First-principles data

Calculations on Ba3Zn6Si4TeO20 in C2/m with r²SCAN yield a bulk modulus of 110 GPa. With r²SCAN, we obtain for Cr3Fe2Si2 in R3m an electrons per atom (filled shells, Cr 3d) of 5.2, a band centre from the Fermi level (filled shells, Cr 3d) of -2.48 eV, an electrons per atom (filled shells, Fe 3d) of 7.0, a band centre from the Fermi level (filled shells, Fe 3d) of -2.08 eV, an electrons per atom (filled shells, Si 3p) of 2.9 and a band centre from the Fermi level (filled shells, Si 3p) of -4.78 eV.